Computed values

- ordered In<sub>0.8</sub>Ga<sub>0.2</sub>N (310) (space group Cmc2<sub>1</sub>, orthorhombic): r2SCAN surface energy σ 1.6 J/m^2
- Na<sub>3</sub>CuTa<sub>2</sub>Sb<sub>2</sub>O<sub>12</sub> (112) (space group P4<sub>2</sub>/n, tetragonal): r2SCAN (remark: perhaps lowered by a distortion) surface energy σ 1.2 J/m^2
- MnFe<sub>5</sub>RhPt (103) (space group P4mm, tetragonal): r2SCAN surface energy σ 2.2 J/m^2
- Pt<sub>2</sub>InSn (10-10) (space group P-6m2, hexagonal): r2SCAN surface energy σ 1.0 J/m^2